With GGA-PBEsol, we obtain for tetragonal GeSiSn2 [P-4m2, tetragonal] an incompressibility of 56 GPa.
Calculations on hexagonal potassium mercury arsenide K2HgAs [P63/mmc, hexagonal] with PET-MAD-S 1.6 (machine-learned potential) yield a volume of 31.5 Å^3/atom.
With GGA-PBEsol, we obtain for tetragonal intermetallic CoNiCu2 [I-4m2, tetragonal] a theoretical electronic band gap of 0.00 eV.
Calculations on rhombohedral zinc scandium gallium oxide Zn2Sc3GaO8 [R-3m, rhombohedral] with GGA-PBE yield a harmonic mean of the directional hole effective masses of 1.464 m₀, a polycrystalline shear modulus in the Voigt-Reuss-Hill approximation of 71.30 GPa, a Hill-averaged Young's modulus of 184.8 GPa, a largest normal-mode wavenumber at the simulation cell's Brillouin-zone center of 618.5 cm⁻¹, a ZnGa2O4–ZnSc2O4 mixing energy (Fd-3m endmembers as reference) of 22.83 meV per atom and a ν (Hill average) of 0.296.
With MACE-MPA-0 (machine-learned potential), we obtain for trigonal europium gallium aluminum arsenide EuGaAl2As [P3m1, trigonal] an incompressibility of 48 GPa.
With MACE-MPA-0 (machine-learned potential), we obtain for Fe3Co4 [I4mm] a polycrystalline shear modulus in the Voigt-Reuss-Hill approximation of 89.24 GPa, a Hill-averaged Young's modulus of 233.1 GPa, a C11 of 267.1 GPa, a C12 of 173.7 GPa, a C13 of 170.5 GPa and a C33 of 244.1 GPa.
With SevenNet-l3i5 (machine-learned potential), we obtain for monoclinic aluminum indium gallium nitride Al10InGaN12 [C2/m, monoclinic] a polycrystalline shear modulus in the Voigt-Reuss-Hill approximation of 137.3 GPa, a Hill-averaged Young's modulus of 346.9 GPa, a largest normal-mode wavenumber at the simulation cell's Brillouin-zone center of 813.5 cm⁻¹ and an Al5InN6–Al5GaN6 mixing energy (C2/m endmembers as reference) of 6.658 meV per atom.
With HSE06@PBE, we obtain for triclinic BLaN2 [P-1, triclinic] a theoretical largest gap near E_F of 3.455 eV and a theoretical energy gap between occupied and unoccupied states of 3.455 eV.